First-principles data

With HSE06 hybrid DFT, we obtain for the Mg<sub>Ti</sub>–Vac<sub>O</sub> center in rutile titanium dioxide (P4<sub>2</sub>/mnm) (charge +1, spin 1/2, about C1 symmetry, nucleus: Ti with 5 O at 1.75 to 1.99 Å, 1.99 Å from the atom with the most spin) (remark: this charge is never the stable one) an isotropic part of the ⁴⁷Ti hyperfine tensor of 4.99 MHz, a ⁴⁷Ti anisotropic hyperfine coupling b (A∥ = a + 2b) of -0.19 MHz, a ⁴⁷Ti quadrupolar coupling constant of 54.9 MHz, an asymmetry parameter η of 0.03, a Voronoi spin population of the atom of -0.031 electrons and a spin-up minus spin-down s occupation in the atom's PAW sphere of -0.002 electrons. With r2SCAN on HSE06 geometries, we obtain for the Ge<sub>Al</sub>–Ti<sub>Al</sub> center in aluminum nitride (AlN) (charge -1, spin 1/2, about Cs symmetry, nucleus: Ti with 4 N at 1.88 to 2.20 Å and 1 Ge at 2.62 Å, part of the defect and with the most spin) (remark: transition-metal guests' couplings missed their lab check; much of the isotropic part may be the PAW potential's error; the orbital term is left out, and may be large; in a test radical the isotropic part was over 25% off the all-electron value) an isotropic part of the ⁴⁷Ti hyperfine tensor of 17.0 MHz. With PBEsol on HSE06 geometries, we obtain for Ti<sub>Ga</sub> in beta-gallium oxide (C2/m) (charge 0, spin 1/2, on the Ga site with 6 O at a mean 2.00 Å, about Cs symmetry, nucleus: Ti with 6 O at 1.96 to 2.14 Å, part of the defect and with the most spin) (remark: transition-metal guests' couplings missed their lab check; much of the isotropic part may be the PAW potential's error; the orbital term is left out, and may be large) an isotropic part of the ⁴⁷Ti hyperfine tensor of 18.2 MHz. With HSE06 hybrid DFT, we obtain for the Ti<sub>Hf</sub>–O<sub>i</sub> center in m-hafnium oxide (charge -1, spin 1/2, about C1 symmetry, nucleus: Ti with 7 O at 1.86 to 2.52 Å, part of the defect, 3.61 Å from the atom with the most spin) (remark: transition-metal guests' couplings missed their lab check; this charge is never the stable one) an isotropic part of the ⁴⁷Ti hyperfine tensor of -0.12 MHz and a ⁴⁷Ti anisotropic hyperfine coupling b (A∥ = a + 2b) of -0.07 MHz. Calculations on Ag<sub>Ti</sub> in antiferrodistortive strontium titanate (charge -1, spin 1, about C1 symmetry, nucleus: Ti with 6 O at 1.88 to 2.04 Å, 3.94 Å from the atom with the most spin) with HSE06 hybrid DFT (remark: hardly checked against measurements for such a metal; some of the distortion may be the host's own) yield an isotropic part of the ⁴⁷Ti hyperfine tensor of -5.22 MHz and a ⁴⁷Ti anisotropic hyperfine coupling b (A∥ = a + 2b) of -1.14 MHz.